DFT results

hybrid DFT (HSE06) predicts that an N dangling bond (backed by two Si) with added H near the interface of SiO2 on Si3N4 (6.6 Å into the amorphous Si3N4 from interface 2) (remark: one site in one model; shallow levels aren't counted; a lower structure may be missing) has an equilibrium trap charge state with E_F at E_v of a-Si3N4 of 1 e and an equilibrium defect charge in the n-type limit, E_F = E_C of amorphous Si3N4 of 0.00 e.